Simulation summary

formula & case & functional & remark & result \\
\hline
wurtzite AlN with 12.5% Sr and 12.5% Si on the cation sublattice & stress-free, single Al36Sr6Si6N48 special quasirandom structure, collective polarization reversal through the hexagonal-BN-like intermediate & r2SCAN+rVV10 & not checked against measurements & switching barrier Eb 349.0 meV per formula unit; energy offset of the reversed-polarization state from the starting state, without dopant migration -12.0 meV per formula unit; Ps along c (ΔP/2) 128.4 μC cm⁻² \\
polar orthorhombic (Pca21) ZrO2 with Ti on 12.5% of the cation sites & (001) thin film, 0% epitaxial strain, one Zr28Ti4O64 SQS supercell, lowest unconstrained path found for ferroelectric switching of 32 f.u. & HSE06 on r2SCAN+rVV10 geometries & not checked against measurements & switching barrier Eb 8.8 meV per formula unit \\
polar orthorhombic (Pca21) Hf0.5Zr0.5O2 with Ce on 12.5% of the cation sites & (111)-oriented film at 0% epitaxial strain, biaxial, one Hf14Zr14Ce4O64 special quasirandom structure, uniform switching in which polar layers become spacers and vice versa & HSE06 on r2SCAN+rVV10 geometries & not checked against measurements & switching barrier Eb 38.7 meV per formula unit \\
wurtzite AlN with Sr on 8.33% of the cation sites and Zr on 8.33% of the cation sites & stress-free, one quasi-random Al40Sr4Zr4N48 cell, uniform polarization reversal through the layered hexagonal structure & HSE06 on r2SCAN+rVV10 geometries & not checked against measurements & switching barrier Eb 256.0 meV per formula unit \\
wurtzite polymorph of ZnO with S substituting for 2.08 of every 100 anions & stress: 0, cell: Zn48O47S, polarization switching: homogeneous, path: via layered hexagonal & DFT (r2SCAN) & not checked against measurements & switching barrier Eb 126.8 meV per formula unit; energy offset of the reversed-polarization state from the starting state, without dopant migration 0.0 meV per formula unit; Ps along c (ΔP/2) 84.4 μC cm⁻² \\
wurtzite AlN with 8.33% Sr and 8.33% Sn on the cation sublattice & stress-free, single Al40Sr4Sn4N48 special quasirandom structure, collective polarization reversal through the hexagonal-BN-like intermediate & DFT-PBEsol & not checked against measurements & switching barrier Eb 263.4 meV per formula unit; energy offset of the reversed-polarization state from the starting state, without dopant migration 10.9 meV per formula unit; Ps along c (ΔP/2) 125.9 μC cm⁻² \\
HfO2:Y (Pca2₁, 6.25% cation-site substitution, 1.56% of O sites vacant for charge balance) & ε = -2% (biaxial), (111) film, Hf30Y2O63 SQS supercell, uniform P reversal along the tetragonal-mediated path & DFT-PBEsol & not checked against measurements & switching barrier Eb 51.7 meV per formula unit; energy offset of the reversed-polarization state from the starting state, without dopant migration 18.4 meV per formula unit; Ps along c (ΔP/2) 52.5 μC cm⁻² \\
wurtzite AlN with Ga on 4.17% of the cation sites and Lu on 4.17% of the cation sites & stress-free, one quasi-random Al44Ga2Lu2N48 cell, lowest unconstrained path found for polarization reversal in 48 formula units & DFT-PBEsol & not checked against measurements & switching barrier Eb 86.1 meV per formula unit \\
wurtzite AlN with 8.33% Li and 8.33% Ta on the cation sublattice & stress-free, single Al40Li4Ta4N48 special quasirandom structure, collective polarization reversal through the hexagonal-BN-like intermediate & HSE06 on r2SCAN+rVV10 geometries & not checked against measurements & switching barrier Eb 77.4 meV per formula unit \\
wurtzite GaN with 8.33% Ca and 8.33% Hf on the cation sublattice & (0001) thin film, 0% epitaxial strain, one Ga40Ca4Hf4N48 SQS supercell, lowest unconstrained path found for ferroelectric switching of 48 f.u. & DFT (LDA) & not checked against measurements & switching barrier Eb 93.8 meV per formula unit \\
ZrO2, polar orthorhombic phase (Pca21) & 0% biaxially strained (011) film, homogeneous polarization reversal, O ions traversing the metal planes, Pbcm path & DFT (LDA) & not checked against measurements & switching barrier Eb 135.8 meV per formula unit; Ps along c (ΔP/2) 66.1 μC cm⁻² \\
Y-doped wurtzite Al0.67Sc0.33N with Y on 16.7% of cation sites & (0001) thin film, 0% epitaxial strain, one Al24Sc16Y8N48 SQS supercell, lowest unconstrained path found for ferroelectric switching of 48 f.u. & DFT (LDA) & not checked against measurements & switching barrier Eb 40.6 meV per formula unit \\
polar orthorhombic (Pca21) Hf0.5Zr0.5O2 with Al on 6.25% of the cation sites and H on 3.12% of the anion sites & stress-free, one quasi-random Hf15Zr15Al2O62H2 cell, uniform polarization reversal through the tetragonal structure & DFT (LDA) & not checked against measurements & switching barrier Eb 51.8 meV per formula unit; energy offset of the reversed-polarization state from the starting state, without dopant migration 33.9 meV per formula unit; Ps along c (ΔP/2) 49.6 μC cm⁻² \\
wurtzite AlN with 8.33% Ca and 8.33% Zr on the cation sublattice & (0001) thin film, 0% epitaxial strain, one Al40Ca4Zr4N48 SQS supercell, lowest unconstrained path found for ferroelectric switching of 48 f.u. & DFT (r2SCAN) & not checked against measurements & switching barrier Eb 74.0 meV per formula unit \\
ferroelectric Pca21-phase ZrO2 with uncompensated V_O (3.12% of O sites) & (001) film at -2% biaxial strain, Zr32O62 cell, lowest unconstrained path found for polarization reversal in 32 formula units & r2SCAN+rVV10 & not checked against measurements; the path passes a structure below both polar states; a path that begins at a vacancy wasn't tried & switching barrier Eb 29.5 meV per formula unit \\
HfO2 in the polar orthorhombic (Pca2₁) phase with anion-site C (1.56%) and compensating vacancies on 1.56% of the O sites & zero stress, Hf32CO62 supercell, homogeneous polarization switching via the tetragonal phase & DFT-PBEsol & not checked against measurements & switching barrier Eb 47.3 meV per formula unit; energy offset of the reversed-polarization state from the starting state, without dopant migration 0.0 meV per formula unit; Ps along c (ΔP/2) 48.3 μC cm⁻² \\
Zn-doped wurtzite BeO with Zn on 25% of cation sites & stress-free, single Be36Zn12O48 special quasirandom structure, collective polarization reversal through the hexagonal-BN-like intermediate & r2SCAN+rVV10 & not checked against measurements & switching barrier Eb 264.4 meV per formula unit; energy offset of the reversed-polarization state from the starting state, without dopant migration 2.5 meV per formula unit \\
Hf0.75Zr0.25O2:La (Pca2₁, 12.5% cation-site substitution, 3.12% of O sites vacant for charge balance) & zero stress, single Hf21Zr7La4O62 SQS, lowest-energy unconstrained switching path found, 32 f.u. reversed & DFT-PBEsol & not checked against measurements & switching barrier Eb 77.8 meV per formula unit \\
wurtzite GaN with 16.7% Mg and 16.7% Hf on the cation sublattice & (0001) thin film, 0% epitaxial strain, one Ga32Mg8Hf8N48 SQS supercell, lowest unconstrained path found for ferroelectric switching of 48 f.u. & DFT-PBEsol & not checked against measurements & switching barrier Eb 83.3 meV per formula unit \\
polar orthorhombic (Pca21) ZrO2 with Ge on 3.12% of the cation sites and Ti on 3.12% of the cation sites & zero stress, single Zr30GeTiO64 SQS, lowest-energy unconstrained switching path found, 32 f.u. reversed & r2SCAN+rVV10 & not checked against measurements & switching barrier Eb 11.9 meV per formula unit \\
polar orthorhombic (Pca21) HfO2 with Y on 6.25% of the cation sites and Nb on 6.25% of the cation sites & (001) film at -2% biaxial strain, one quasi-random Hf28Y2Nb2O64 cell, uniform polarization reversal with oxygen crossing the cation planes, through Pbcm & DFT (LDA) & not checked against measurements & switching barrier Eb 136.6 meV per formula unit; energy offset of the reversed-polarization state from the starting state, without dopant migration 0.6 meV per formula unit; Ps along c (ΔP/2) 67.0 μC cm⁻² \\
Hf0.5Zr0.5O2 in the polar orthorhombic (Pca2₁) phase with anion-site N (3.12%) and compensating vacancies on 1.56% of the O sites & Hf16Zr16O61N2 SQS (one configuration), (001) film strained biaxially by 0%, collective polarization reversal, anions crossing the cation planes, Pbcm-mediated & DFT (r2SCAN) & not checked against measurements & switching barrier Eb 178.5 meV per formula unit; energy offset of the reversed-polarization state from the starting state, without dopant migration 17.6 meV per formula unit; Ps along c (ΔP/2) 68.2 μC cm⁻² \\
polar orthorhombic (Pca21) Hf0.5Zr0.5O2 with Ga on 12.5% of the cation sites and compensating vacancies on 3.12% of the O sites & (111) film at +2% biaxial strain, one quasi-random Hf14Zr14Ga4O62 cell, lowest unconstrained path found for polarization reversal in 32 formula units & r2SCAN+rVV10 & not checked against measurements; the polar phase is strongly distorted & switching barrier Eb 58.7 meV per formula unit \\
polar orthorhombic (Pca21) HfO2 with Gd on 6.25% of the cation sites and compensating vacancies on 1.56% of the O sites & (111) film at +2% biaxial strain, one quasi-random Hf30Gd2O63 cell, uniform polarization reversal through the tetragonal structure & HSE06 on r2SCAN+rVV10 geometries & not checked against measurements; the tetragonal structure is no minimum here, so the path may pass by others & switching barrier Eb 55.3 meV per formula unit \\